ZrAg2TeO6 (space group No. 225) was studied in DFT-r2SCAN, where its mean electron effective mass equals 0.35 electron masses. Fe2WV (space group No. 123) was studied in DFT-r2SCAN, where its mean Bader basin volume (V) equals 10.4 Å³, its mean Bader basin volume (W) equals 16.4 Å³ and its mean Bader basin volume (Fe) equals 12.9 Å³. Cs3V2Cl9 (space group P63/mmc) was studied in r2SCAN+U+rVV10, where its hole mass (in the ab plane) equals 7.3 m_e. CaEu2B2O6 (space group No. 12) was studied in DFT-r2SCAN, where its mean Bader basin volume (Ca) equals 11.1 Å³, its mean Bader basin volume (Eu) equals 17.9 Å³, its mean Bader basin volume (B) equals 1.6 Å³ and its mean Bader basin volume (O) equals 14.4 Å³.